Computed values

compound & symmetry & functional & remark & result \\
\hline
CaMn₂F₆ & C2/c & DFT (r2SCAN) & - & site magnetic moment (max.) 4.37 μB; saturation magnetization 0.00 T; ferromagnetic stabilization energy relative to the lowest competing magnetic order -10 meV per magnetic atom \\
Sr₂MnOF₅ & C2/m & r2SCAN+U & - & site magnetic moment (max.) 3.30 μB; saturation magnetization 0.00 T; ferromagnetic stabilization energy relative to the lowest competing magnetic order -62 meV per magnetic atom \\
Co₃MnO₆ & R3 & DFT (PBE) & - & site magnetic moment (max.) 2.73 μB; saturation magnetization 0.13 T; modulus of the electron spin polarization P(EF) 93 %; ferromagnetic stabilization energy relative to the lowest competing magnetic order -5 meV per magnetic atom \\
FeCoIr₂ & Pmma & DFT (r2SCAN) & - & site magnetic moment (max.) 3.11 μB; saturation magnetization 0.00 T; modulus of the electron spin polarization P(EF) 0.0 %; ferromagnetic stabilization energy relative to the lowest competing magnetic order -109 meV per magnetic atom \\
LiMgVF₇ & C222₁ & PBE+U & the magnetic order is undecided & site magnetic moment (max.) 0.77 μB; saturation magnetization 0.10 T; ferromagnetic stabilization energy relative to the lowest competing magnetic order 0.0 meV per magnetic atom \\
Gd2MgPd2 & P4/mbm & DFT (r2SCAN) & - & site magnetic moment (max.) 7.09 μB; saturation magnetization 0.00 T; modulus of the electron spin polarization P(EF) 0.0 %; ferromagnetic stabilization energy relative to the lowest competing magnetic order -3 meV per magnetic atom \\
Na₂CrF₄ & P2₁/c & DFT (r2SCAN) & the magnetic order is undecided & site magnetic moment (max.) 3.06 μB; saturation magnetization 0.53 T; ferromagnetic stabilization energy relative to the lowest competing magnetic order 1 meV per magnetic atom \\
Pb₂TiTcO₆ & Pm & DFT (r2SCAN) & - & site magnetic moment (max.) 1.51 μB; saturation magnetization 0.00 T \\
Ga₂CrS₄ & C2/m & r2SCAN+rVV10 & - & site magnetic moment (max.) 3.27 μB; saturation magnetization 0.00 T \\
La₂MnH₆ & Fm3̄m & DFT (r2SCAN) & - & site magnetic moment (max.) 0.26 μB; saturation magnetization 0.07 T; modulus of the electron spin polarization P(EF) 52 %; ferromagnetic stabilization energy relative to the lowest competing magnetic order 21 meV per magnetic atom \\
Mg₂MnN₃ & Cmc2₁ & DFT (r2SCAN) & - & site magnetic moment (max.) 1.62 μB; saturation magnetization 0.00 T; ferromagnetic stabilization energy relative to the lowest competing magnetic order -1 meV per magnetic atom \\
FeCu₃Sb₂ & I4̄2d & DFT (r2SCAN) & - & site magnetic moment (max.) 3.03 μB; saturation magnetization 0.00 T; modulus of the electron spin polarization P(EF) 0.0 %; ferromagnetic stabilization energy relative to the lowest competing magnetic order -201 meV per magnetic atom \\